DFT results

formula  space group  system  functional  result
beta-Si3N4  P63/m  interstitial Ta, charge +3, spin 1, about S6 symmetry  HSE06  total net spin on nitrogen atoms 0.30 electrons; total net spin on silicon atoms 0.15 electrons; total net spin on tantalum atoms 1.55 electrons
Si2N2O  Cmc21  N on O's site next to a vacancy of O, charge +2, spin 1/2, about Cs symmetry  DD-PBE0 on HSE06 geometries  total net spin on nitrogen atoms 0.99 electrons; total net spin on oxygen atoms 0.01 electrons; total net spin on silicon atoms 0.01 electrons